Calculated properties

With BEEF-vdW, we obtain for a Sc substitutional on Hf (Sc_{Hf}) in HfZr3Bi4 (Pmmn, orthorhombic) (1 out of 4) (remark: doubtful: it includes the strain energy of another functional's geometry) a substitution energy E_sub of -0.62 eV.
Calculations on La3YSn4 (Cm, monoclinic) with r2SCAN meta-GGA yield an average volume per atom of 31.1 Å3/atom.
With r2SCAN+rVV10, we obtain for the (110) surface of Mn2Fe3Pt2Ni3 (P4mm) (5.5 Å film) (remark: not the ground state) a net magnetization of 2.09 Bohr magnetons per atom.
With r2SCAN meta-GGA, we obtain for a (001) film of Ti4Nb2Mo (about 12 Å thick ({11-20} on the underlying hexagonal axes), with Cr for the outermost Nb) a WF of 4.21 eV.
Calculations on KNaMg2Bi2 (P4mm, tetragonal) with B1WC yield a computed band gap of 0.89 eV.
Calculations on In4P2AsSb (P3m1, trigonal) with optB88-vdW yield a computed electronic gap between occupied and empty levels of 0.000 eV.
With HSE06 hybrid DFT, we obtain for a C substitutional on N (C_{N}) in Mo3N2 (R-3m, rhombohedral) (1 out of 14) a substitution energy E_sub of 0.69 eV.
With BEEF-vdW, we obtain for a neutral vacancy on the Zr sublattice (V_{Zr}) (next to 3 C) in Zr3InCN (P-3m1, trigonal) (vs. pure elements, 36 atoms/cell) (remark: doubtful: it includes the strain energy of another functional's geometry) a defect formation energy of 5.00 eV.
With HSE06 hybrid DFT, we obtain for the (110) surface of Fe6CoPt2Ni (P4mm) (5.8 Å film) a WF of 4.65 eV.
Calculations on the (100) facet of Na2HgSnSe4 (I-4, tetragonal) (thickness t = 13.5 Å) with r2SCAN meta-GGA yield a computed band gap of 1.71 eV.
With HSE06 hybrid DFT, we obtain for In7GaP4As4 (R3m, rhombohedral) a computed largest energy gap near the Fermi level of 0.624 eV and a computed electronic gap between occupied and empty levels of 0.624 eV.
With r2SCAN meta-GGA, we obtain for a Bi substitutional on Si (Bi_{Si}) (site 1 of 2) in CsSiTe3 (Cc, monoclinic) (1 out of 8) a substitution energy E_sub of 1.03 eV.
Calculations on SnGe3 (C2, monoclinic) with r2SCAN meta-GGA yield a shortest distance between non-H atoms of 2.465 angstrom.
Calculations on a Sb substitutional on Si (Sb_{Si}) (5-fold site) in ZrNi2Si3 (C2/m, monoclinic) (1 out of 24) with r2SCAN meta-GGA yield a cell parameter a of 5.386 angstrom, a lattice constant b of 5.385 angstrom, a c lattice constant of 12.04 angstrom, an average of the 5 shortest interatomic distances from the doping site of 2.440 angstrom and a change in average atomic volume of 1.690 %.
With r2SCAN meta-GGA, we obtain for a Sb substitutional on Ge (Sb_{Ge}) in Sc2V2GeSi (P4mm, tetragonal) (1 out of 4) an electronic density of states near the Fermi level (within about 0.4 eV) of 0.617 states/eV per atom, a spin polarisation in the vicinity of the Fermi level of 3.67 %, a net spin magnetic moment per cell of 4.935 μ_B and a largest atomic spin magnetic moment of 0.285 μ_B.
Calculations on ScRuC2 (P4/nmm) with r2SCAN+rVV10 yield an electronic density of states near the Fermi level (within about 0.4 eV) of 0.474 states/eV per atom.
Calculations on a freestanding sheet of DySI (Pmmn, orthorhombic) (1 monolayer) with rVV10 (remark: not the ground state) yield a WF of 6.15 eV.
Calculations on a Se substitutional on I (Se_{I}) (site 2 of 4) in molybdenum triiodide (Pmmn, orthorhombic) (1 out of 24) with HSE06 hybrid DFT (remark: doubtful: the cell may not be fully relaxed) yield a largest atomic spin magnetic moment of 2.378 μ_B.
Calculations on Al2PSb (Pmc21) with SCAN+rVV10 (remark: doubtful: it includes the strain energy of another functional's geometry) yield a heat of formation of -0.40 eV/atom.
With GGA-PBEsol, we obtain for Pb2HfZr5O14 (Pm, monoclinic) a heat of formation of -3.09 eV/atom.
Calculations on Mo4Ru5Rh3Co4 (Fmm2, orthorhombic) with PET-OMat-S (machine-learned potential) yield an average volume per atom of 13.4 Å3/atom.
Calculations on a neutral vacancy on the Sn sublattice (V_{Sn}) (site 4 of 4) in SrY2Sn9 (P4/mmm, tetragonal) (vs. pure elements, 24 atoms/cell) with r2SCAN meta-GGA (remark: doubtful) yield a defect formation energy of 0.46 eV.
Calculations on Cd5HgTe6 (P31m, trigonal) with HSE06 hybrid DFT (remark: doubtful: it includes the strain energy of another functional's geometry) yield an enthalpy of mixing ΔH_mix from the P63mc end members HgTe and CdTe of 1.477 meV atom⁻¹.
As measured, Ba2TmCu3O6 (P4/mmm) has a = 3.849, c = 11.788 Å (tetragonal, oxygen-deficient). With GGA-PBEsol, we obtain for Ba2TmCu3O6 (P4/mmm, tetragonal) a cell parameter a of 3.809 angstrom, a c lattice constant of 11.83 angstrom, a density ρ of 7.062 g cm⁻³, an average nearest-neighbor distance of 2.057 angstrom and a shortest nearest-neighbor distance of 1.783 angstrom.
Calculations on Pb3SeTe2 (Immm, orthorhombic) with HSE06 hybrid DFT yield a computed band gap of 0.96 eV.
With MS-B86bl, we obtain for the (101) surface of VRh (P4/mmm) (10.8 Å film) (remark: doubtful: the cells may differ in a second way, such as a distortion that only some of them made, so their differences needn't come from the stated change) a WF of 4.33 eV.
With r2SCAN meta-GGA, we obtain for a (001) film of CrAl12 (about 8 Å thick) a net magnetization of 0.13 Bohr magnetons per atom.
With r2SCAN meta-GGA, we obtain for a neutral vacancy on the Si sublattice (V_{Si}) (site 2 of 5) in Sn3Si5 (Pm, monoclinic) (32-atom host supercell, Sn-rich regime) a defect formation energy of 2.13 eV.
Calculations on HfTaGe (Pnma) with DFT-LDA (remark: doubtful: it includes the strain energy of another functional's geometry) yield a heat of formation of -0.62 eV/atom.
Calculations on TaMoS2Te2 (Pm, monoclinic) with r2SCAN+rVV10 yield a cell parameter a of 5.929 angstrom, a lattice constant b of 3.426 angstrom and a c lattice constant of 13.54 angstrom.
With DFT-LDA, we obtain for the (100) facet of ZrTa2C (Cmmm, orthorhombic) (thickness t = 4.8 Å) an electronic density of states near the Fermi level (within about 0.2 eV) of 1.181 states/eV per atom.
Calculations on Ta7Mo (I4/mmm, tetragonal) with SevenNet-0 (machine-learned potential) (remark: without LO-TO splitting) yield a highest Γ-point phonon frequency of 122 cm-1.